- 1T-platinum diselenide [P-3m1, No. 164]: PBE+D3(BJ) density 9.871 g/cm3, average distance from each atom to its closest neighbor 2.526 angstrom, lattice parameter along the a axis 3.772 angstrom, cell parameter along the c axis 4.820 angstrom, average Se-site bond length (3 nearest neighbors) 2.526 angstrom [measured: density = 9.53 g/cm³, a = 3.732, c = 5.072 Å (CdI2 type)]
- InAlSb2 [Cm, No. 8], using the InGaSb2 cell parameters: PBEsol+SOC calculated bandgap 0.00 eV